Computed values

Within r2SCAN+rVV10, Mo₂Os₂N [No. 166] (partner: sapphire(0001), face: (0 0 1)) is found to have a work of adhesion to a (0001) sapphire substrate from r2SCAN with rVV10 dispersion of 2.39 J m-2, a r2SCAN+rVV10 ratio of work of adhesion on sapphire(0001) to work of cohesion of 0.39 and an interfacial energy with sapphire(0001) (r2SCAN+rVV10) of 2.76 J m-2.